DFT results

Crystal; System; Functional; Remark; Quadrupole coupling C_Q of ⁷¹Ga [MHz]
amorphous Ga-Zn oxide (Ga:Zn = 5:1); "Ga atom (bonded to 4 O; 3.61 Å from the defect) at an O vacancy holding one H (charge -1; as H on metal; the missing O was bonded to 3 Ga; nearest metals Ga at 1.6 Å, Ga at 2.1 Å, Ga at 2.2 Å, Zn at 3.2 Å and Ga at 3.6 Å)"; LAK on r2SCAN geometries; "such values missed their lab check; a learned potential made the glass; metals trap two of the electrons"; -26.2